{"compound": "bare Al(111)", "system": "band of the Al-Cl stretch of Cl bonded to Al and Mo (mixed with the Mo-Cl stretch of Cl bonded to Mo; one mode per cell) at the reacting site after the step MoO2Cl2 → MoO2Cl* + Cl*, 1.1 nm² cell", "method": "r2SCAN+rVV10", "remark": "the product may have lower forms", "average length of the bonds undergoing the stretching vibration [angstrom]": 2.243, "Cartesian interatomic force constant along the bond [eV/Å²]": 7.0, "contribution of the assigned motion to the band [%]": 70}
{"compound": "monoclinic ZrO2", "space_group": "P21/c", "system": "Sc on Zr's site next to Sc on Zr's site, charge -1, spin 1/2, about C1 symmetry, nucleus: O with 2 Zr at 2.04 to 2.13 Å and 1 Sc at 2.06 Å, 2.84 Å from the atom with the most spin", "method": "DD-PBE0 on HSE06 geometries", "remark": "this charge is never the stable one", "¹⁷O isotropic hyperfine coupling constant [MHz]": -6.26, "¹⁷O dipolar hyperfine coupling T (A∥ = a_iso + 2T) [MHz]": -6.39, "e²qQ/h for ¹⁷O [MHz]": -0.93, "integrated spin magnetization in the atom's Voronoi volume [electrons]": 0.037}
{"compound": "C-type (bixbyite) In₂O₃(111) without adsorbates", "system": "Cl atom (in Cl3Hf; bonded to Hf) of reacted HfCl4 (split into Cl3Hf (on In and O) and Cl (on In)), adsorbed at a surface density of 0.56 × 10¹⁴ per cm²", "method": "PBEsol ΔSCF on r2SCAN+rVV10 geometries", "remark": "not checked against measurements; other products may be lower", "ΔBE(Cl 2p3/2) vs. Cl bonded to Hf in HfCl₄(g) [eV]": -2.43}
{"compound": "near-interface H interstitial in the o-Hf₀.₅Zr₀.₅O₂(100)/a-Al₂O₃ stack", "system": "depth 0.2 Å in o-Hf₀.₅Zr₀.₅O₂ (from interface 2), 1 O neighbours at q = +1, 1 Al neighbours at q = -1", "method": "HSE06 hybrid DFT", "remark": "one site in one model; a metastable level; the H stays a proton, with its electrons on the stack's own atoms; its depth differs with its charge; this method missed its lab check; includes rebonding", "vertical -1 → 0 transition level above the valence band maximum of orthorhombic Hf₀.₅Zr₀.₅O₂ [eV]": 0.53, "relaxation energy after the vertical transition from charge -1 to 0 [eV]": 1.97, "configuration coordinate displacement ΔQ for the 0/-1 transition [amu^½ Å]": 11.0}
{"compound": "clean Mo(110)", "system": "band of the rock of CH3 bonded to Mo and Si (the 3rd highest in wavenumber of 3 such; one mode per cell) at the reacting site before the step Cl* + SiMe3* → SiMe3Cl (earlier: SiMe3Cl dissociates at its bond to Cl), 1.1 nm² supercell", "method": "rev-vdW-DF2", "remark": "not checked against measurements", "I_IR per cell (E ⊥ surface) [km/mol]": 0.0}
{"compound": "CH₃CH(CH₃)NCHCH₃* → CH₃CH(CH₃)NCCH₃* + H* on Al/Cu-terminated θ-CuAl₂(101)", "method": "rev-vdW-DF2", "remark": "not checked against measurements", "ΔE of reaction with adsorbates at infinite separation [eV]": 0.07}
{"compound": "(101)-oriented alpha-cristobalite SiO₂ with 4.9 Q3 Si-OH surface sites per nm²", "system": "band of the O-H stretch of OH bonded to Hf (the highest in wavenumber of 3 such; one mode per cell) at the reacting site before the step Hf-O-H* + Zr(NMe2)4 → Hf-O-Zr(NMe2)3* + HNMe2 (earlier: HfCl4 binds at O-H and loses Cl as HCl, then H2O replaces the grafted group's Cl with OH, releasing HCl (three times)), 1.6 nm² supercell", "method": "DFT (PBEsol)", "remark": "such values missed their lab check in r2SCAN+rVV10", "harm. freq. [cm^-1]": 3828}
{"compound": "amorphous Ga₂O₃", "system": "O atom (bonded to 3 Ga; 2.77 Å from the defect) at an O vacancy (charge +2; the missing O was bonded to 3 Ga; nearest metals Ga at 1.6 Å, Ga at 2.0 Å, Ga at 2.1 Å, Ga at 3.6 Å and Ga at 3.6 Å)", "method": "LAK on r2SCAN geometries", "remark": "such values missed their lab check; a learned potential made the glass; includes a lasting rearrangement of the glass", "C_Q(¹⁷O) [MHz]": 4.97}
{"compound": "trigonal Nb₂N", "space_group": "P-31m, #162", "system": "Bi diffusion via vacancies, replacing niobium, with a niobium-site vacancy as its partner", "method": "optB86b-vdW on r2SCAN geometries", "remark": "not checked against measurements; activation energies built on it missed their lab check", "barrier to migration parallel to the (001) plane [eV]": 4.17, "upper bound on the migration barrier for three-dimensional diffusion [eV]": 4.55, "highest transition-state energy among the impurity hops, referenced to the ground-state impurity–vacancy complex [eV]": 4.17}
{"compound": "clean (001) face of HfO₂ in the monoclinic phase", "system": "F atom (in F4Mo; bonded to Mo; F-Mo 1.80 Å) of reacted MoF6 (split into F4Mo (on Hf and O) and 2 × F (on Hf)), adsorbed at a surface density of 0.95 × 10¹⁴ per cm²", "method": "HSE06 ΔSCF on r2SCAN+rVV10 geometries", "remark": "its lab check passed, but had no case like this; the surface is metastable, as it has a lower form; other products may be lower; less sure, as electrons probably drifted into a level that the hole pulls down", "F 1s BE (vs. E_vac of the adsorbate-free surface, one-point calibration to experiment) [eV]": 691.85}
{"compound": "a Si dangling bond (backed by two O and one Si) near the interface of SiO2 on Si(111)", "system": "1.4 Å into the amorphous SiO2 from interface 1, total charge 0, reaction: Si-H + HF → Si-F + H2", "method": "HSE06 hybrid DFT", "remark": "one path at one site in one model; an end point may not be fully relaxed; the products have a lower arrangement; not checked against measurements", "E_FS relative to isolated neutral passivated site + HF(g) [eV]": -0.81}
{"compound": "amorphous gallium zinc oxide with an atomic Ga:Zn ratio of 2:1", "system": "O atom (neighbours Ga at 1.93 Å (which has 4 O), Ga at 1.94 Å (4 O), Zn at 2.03 Å (4 O), Ga at 2.09 Å (5 O); 3.52 Å from the defect) at an O vacancy holding one H (charge +1; as H on metal; the missing O was bonded to 3 Ga; nearest metals Ga at 1.6 Å, Ga at 2.7 Å, Ga at 3.2 Å, Ga at 3.4 Å and Zn at 3.4 Å)", "method": "HSE06 ΔSCF on r2SCAN geometries", "remark": "not checked against measurements; a learned potential made the glass; without the cell's charged background, about 0.2 eV higher per unit of positive charge", "O 1s BE shift vs. mean O BE of the defect-free film [eV]": 0.10}
{"compound": "amorphous gallium zinc oxide with an atomic Ga:Zn ratio of 1:1", "system": "Zn atom (bonded to 4 O; 3.24 Å from the defect) at an O vacancy with one H 3.9 Å away (charge -1; as H on metal; the missing O was bonded to 3 Ga; the metals nearest to the vacant site are Ga at 1.3 Å, Ga at 1.5 Å, Zn at 1.8 Å, Zn at 3.2 Å and Zn at 3.3 Å)", "method": "r2SCAN meta-GGA", "remark": "such values missed their lab check; a learned potential made the glass; metals trap two of the electrons", "nuclear quadrupole coupling constant C_Q of ⁶⁷Zn [MHz]": 23.7, "EFG tensor asymmetry": 0.55}
{"compound": "Ge(100)-(2×1), with one H on each dimer atom", "system": "etch step (*Ge)2(*GeH)Ge• + SF4(g) → (*Ge)2(*GeH)GeF + SF3(g) (the dangling bond taking F from SF4), 1.28 nm² cell", "method": "r2SCAN+rVV10", "remark": "a structure isn't fully relaxed; its k-points omit Γ, so the gap may be too wide", "E_HOMO of the reacted slab (E_vac = 0, any gas product removed) [eV]": -5.22, "vacuum-referenced energy of the slab's lowest unoccupied state after reaction and desorption of any volatile product [eV]": -3.82}
{"compound": "the reaction Al(Me-amd)(C2H5)2* → Al(Me-amd)(C2H5)* + C2H5* on Al/Cu-terminated η2-CuAl(001) (axes b < c < a)", "system": "Me-amd: N,N'-dimethylacetamidinate", "method": "rev-vdW-DF2", "remark": "this method puts whole depositions too far uphill", "ΔE of reaction with adsorbates at infinite separation [eV]": -0.98}
{"compound": "wurtzite GaN", "space_group": "P63mc", "system": "Li on Ga's site next to Zn on Ga's site, charge -1, spin 1, about Cs symmetry, nucleus: Zn with 4 N at 2.00 to 2.03 Å, part of the defect, 3.29 Å from the atom with the most spin", "method": "HSE06 hybrid DFT", "remark": "the isotropic part lacks core polarization", "isotropic part of the zinc-67 hyperfine coupling [MHz]": -12.2, "axial hyperfine parameter b(⁶⁷Zn) (where A∥ = a + 2b) [MHz]": -1.71}
{"compound": "a-InGaZnO (In:Ga:Zn = 5:1:3)", "system": "O atom (bonded to 1 In, 1 Ga and 2 Zn; 3.31 Å from the defect) at interstitial H (charge -1; as a hydroxyl; nearest metals Ga at 2.3 Å, Zn at 2.4 Å, In at 2.7 Å, Zn at 2.8 Å and In at 2.9 Å)", "method": "HSE06 on r2SCAN geometries", "remark": "such values missed their lab check; a learned potential made the glass; it may ionize in a larger cell; metals trap two of the electrons, and in HSE06 such forms are almost never as stable as charge +1; includes a lasting rearrangement of the glass", "C_Q(¹⁷O) [MHz]": 1.47}
{"compound": "a 3-atom Mn cluster on bare NiSi(010), in the setting Pnma, whose b is the shortest axis", "system": "lowest form found, including any reaction with the surface", "method": "r2SCAN+rVV10", "remark": "may include a change of the surface itself; it reacts with the surface, and a lower structure may well be missing; its magnetic state differs between methods; the thin slab distorts; the surface is metastable, as it has a lower form", "shortest intracluster Mn–Mn distance [angstrom]": 2.87, "d_min to surface Si [angstrom]": 2.44, "Bader charge transfer from the cluster to the support (positive when the cluster loses electrons) [e]": 1.94, "cluster-projected net spin moment, Hirshfeld scheme [μB]": 11.8, "metal–support adhesion energy of the whole cluster, with the free cluster held in its adsorbed shape (positive if bound) [eV]": 10.66}
{"compound": "reaction Rh(acac)(cod)* → Rh(cyclo[CH2CH2CHCHCH2CHCHCH])(acac)* + H* on Rh(111) precovered with 23.5 B per nm²", "system": "1.57 nm² cell, acac: acetylacetonate, cod: 1,5-cyclooctadiene", "method": "harmonic transition-state theory on r2SCAN+rVV10//rev-vdW-DF2", "remark": "the same calculation in rev-vdW-DF2 missed its lab check on clean surfaces' barriers; the surface itself rearranges; an adsorbed state may be short-lived; the layer has a lower arrangement that the search missed; the search may have missed a lower arrangement of the layer; the slab's lower magnetic state isn't used; may be too fast, as any rise to the separated fragments isn't counted", "log₁₀ of the forward rate constant k_f (s⁻¹) at 200 °C": -5.7, "log₁₀ of the forward rate constant k_f (s⁻¹) at 300 °C": -2.5, "log₁₀ of the forward rate constant k_f (s⁻¹) at 400 °C": -0.1}
{"compound": "polar orthorhombic (Pca21) ZrO₂ with La on 6.25% of the cation sites and Ta on 6.25% of the cation sites", "system": "ε_xx = ε_yy = 0% referred to the polar phase's (001) plane, this phase's own lowest-energy orientation, one SQS realization, Zr₂₈La₂Ta₂O₆₄", "method": "HSE06 on r2SCAN+rVV10 geometries", "remark": "not checked against measurements", "shift of the highest occupied level from its position in the polar Pca2_1 film, using anion alignment [eV]": 0.00, "conduction band minimum relative to that of the polar Pca21 film (aligned at the anions) [eV]": 0.00}
{"compound": "a-Y₂O₃", "system": "one triplet O2 molecule, most favorable site in one cell, center to nearest glass atom 1.74 Å before insertion, shortest contact after insertion 2.43 Å for O–O, no thermal motion", "method": "r2SCAN+rVV10", "remark": "a learned potential made the glass; bonds of the glass change; the search can miss sites where the gas takes an electron or reacts; the gas is partly an ion, which semilocal DFT favours", "highest harmonic normal-mode frequency of the gas species with the glass network fixed [cm^-1]": 1320, "2nd highest guest harmonic frequency in the frozen-host approximation [cm^-1]": 300, "3rd highest harmonic frequency of the guest (host atoms fixed) [cm^-1]": 250, "4th highest harmonic frequency of the guest (host atoms fixed) [cm^-1]": 140, "5th highest harmonic frequency of the guest (host atoms fixed) [cm^-1]": 140, "6th highest harmonic frequency of the guest (host atoms fixed) [cm^-1]": 100}
{"compound": "amorphous InGaZnO4 with 6.9 OH per nm²", "system": "band of the rock of CH3 bonded to C (the 2nd highest in wavenumber of 3 such; 2 modes per cell) at the reacting site before the step O-H* + O-SiH2(NHtBu)* → (O)2SiH2* + tBuNH2 (earlier: SiH2(NHtBu)2 binds at O-H and loses NHtBu as tBuNH2), 1.2 nm² cell", "method": "rev-vdW-DF2", "remark": "such values missed their lab check in r2SCAN+rVV10; one small patch, and a learned potential made the glass", "ω_harm (intensity-weighted mean) [cm^-1]": 1026}
{"compound": "amorphous In-Zn oxide (In:Zn = 1:5)", "system": "Zn atom (neighbours O at 1.98, 1.99 and 2.01 Å; H at 1.66 Å; nearest metal Zn at 2.69 Å; 1.66 Å from the defect) at an O vacancy holding two H (charge +2; as one H on metal and a hydroxyl; the missing O was bonded to 4 Zn; nearest metals Zn at 1.9 Å, Zn at 2.0 Å, Zn at 2.2 Å, Zn at 2.4 Å and Zn at 2.7 Å)", "method": "HSE06 on r2SCAN geometries", "remark": "such values missed their lab check; a learned potential made the glass", "nuclear quadrupole coupling constant C_Q of ⁶⁷Zn [MHz]": 11.2, "EFG tensor asymmetry": 0.57}
{"compound": "zinc-blende GaAs", "system": "(N_As–S_As) defect complex, charge 0, spin 1/2, about Cs symmetry, nucleus: Ga with 1 S at 2.42 Å and 3 As at 2.44 to 2.45 Å, 4.46 Å from the atom with the most spin", "method": "PBEsol on HSE06 geometries", "remark": "this charge is never the stable one; probably depends on the cell's size", "integrated spin magnetization in the atom's Voronoi volume [electrons]": 0.026}
{"compound": "amorphous gallium zinc oxide with an atomic Ga:Zn ratio of 1:5", "system": "O atom (of a hydroxyl; neighbours Zn at 2.16 Å (which has 4 O), Zn at 2.19 Å (4 O), Zn at 2.19 Å (4 O); H at 0.974 Å; 0.97 Å from the defect) at interstitial H (charge -1; as a hydroxyl; nearest metals Zn at 2.3 Å, Zn at 2.5 Å, Zn at 2.8 Å, Zn at 3.0 Å and Zn at 3.4 Å)", "method": "HSE06 ΔSCF on r2SCAN geometries", "remark": "a learned potential made the glass; metals trap two of the electrons, and in HSE06 such forms are almost never as stable as charge +1; includes a lasting rearrangement of the glass; without the cell's charged background, about 0.2 eV higher per unit of positive charge", "O 1s BE shift vs. mean O BE of the defect-free film [eV]": 1.01}
{"compound": "a-Ru₅₀W₅₀", "system": "quenched from the melt, no thermal motion", "method": "LDA + Kubo-Greenwood on PBEsol geometries", "remark": "the same calculation in r2SCAN missed its lab check on glasses; a learned potential made the glass", "ρ(T → 0) [μΩ·cm]": 113}
{"compound": "hafnon (HfSiO₄)", "system": "Cu_Hf, charge -2, spin 1/2, about C2v symmetry, nucleus: Si with 4 O at 1.62 to 1.64 Å, 3.51 Å from the atom with the most spin, mean of 2 alike", "method": "r2SCAN on HSE06 geometries", "remark": "the isotropic part lacks core polarization", "²⁹Si isotropic hyperfine coupling constant [MHz]": -9.96, "²⁹Si dipolar hyperfine coupling T (A∥ = a_iso + 2T) [MHz]": -1.41}
{"compound": "amorphous In-Ga oxide (In:Ga = 1:2)", "system": "O atom (bonded to 1 In and 2 Ga; 2.66 Å from the defect) at an O vacancy holding one H (charge +1; as H on metal; the missing O was bonded to 1 In and 2 Ga; nearest metals Ga at 1.8 Å, Ga at 1.9 Å, In at 2.1 Å, Ga at 3.0 Å and Ga at 3.3 Å)", "method": "HSE06 on r2SCAN geometries", "remark": "such values missed their lab check; a learned potential made the glass", "C_Q(¹⁷O) [MHz]": 5.85}
{"compound": "Hf(NH₂)I₃(ads) on HfN(100) with Hf/N termination", "method": "RPBE//rev-vdW-DF2", "remark": "the same calculation in rev-vdW-DF2 missed its lab check", "energy of formation from Hf(s), HI(g), NH₃(g) and H₂(g) [eV]": -7.08}
{"compound": "Ti adatom/4H-SiC(0001):H (one H on each outermost Si)", "system": "incl. any reaction with the surface", "method": "r2SCAN+rVV10", "remark": "this method missed its lab check; it reacts with the surface, and a lower structure may well be missing", "−E_ads, relative to the free atom (positive for stable adsorption) [eV]": 2.04}
{"compound": "clean Ti(0001)", "system": "ordered monolayer of the thiol C6H6S (R-SH → RS* + ½ H2, R = phenyl), 3.85 molecules/nm², 2 per cell", "method": "BEEF-vdW on rev-vdW-DF2 geometries", "remark": "this kind of calculation missed its lab check; r2SCAN+rVV10's magnetism here may be an artefact; such changes were mostly too negative; a ring has leant over, and binds through its carbons; a packing with broken molecules is lower, so the layer may not last; without spin, though the layer may be magnetic", "work function shift relative to the uncoated surface [eV]": -1.28}
{"compound": "amorphous indium zinc oxide with an atomic In:Zn ratio of 1:1", "system": "In atom (bonded to 5 O at 2.09 to 2.38 Å), non-defective cell, melt-quench realization 7", "method": "r2SCAN with semicore states", "remark": "such values missed their lab check, which had only other elements; a learned potential made the glass", "¹¹⁵In C_Q [MHz]": -222}